Simulation summary

r²SCAN ΔSCF run on low-density a-InGaZnO₄ model with ρ = 4.75 g·cm⁻³, Zn atom (neighbours O at 1.95, 1.97, 1.98 and 2.03 Å; nearest metal Zn at 3.04 Å), undefected host, quenched structure no. 3 (remark: not checked against measurements; a learned potential made the glass) finished: core-level Zn 2p binding-energy shift (relative to its element's mean in the defect-free film) = -0.04 eV